First-principles data

Crystal & Space group & Functional & Remark & Result \\
\hline
ordered W0.8Mo0.2 & I4/m & r2SCAN meta-GGA & - & atomic volume 15.8 A^3/atom \\
Ag4TeO5(100) surface & C2/c & r2SCAN meta-GGA & - & γ_surf 0.52 J m-2 \\
Co2NiGe2 & Pmma & r2SCAN meta-GGA & - & B0 191 GPa \\
Ta4Cu3(11-21) surface & P6/mmm & r2SCAN meta-GGA & - & WF 4.24 eV \\
Ba3InN(110) surface & C2/m & r2SCAN meta-GGA & - & γ_surf 0.35 J m-2 \\
EuGe2-type strontium digermanide(01-11) surface & - & r²SCAN+rVV10 & - & γ_surf 0.73 J m-2 \\
Sc2GeO5(100) surface & C2/c & HSE06, as a correction to r²SCAN & about 0.8 eV more on a face of like energy & HSE06 electron affinity 1.45 eV; HSE06 depth of the valence band maximum below the vacuum level 7.66 eV \\
ordered Ba0.5Ca0.5TiO3 & Amm2 & HSE06 hybrid DFT & - & computed smallest direct gap 4.41 eV; computed band gap including spin-orbit coupling 3.66 eV \\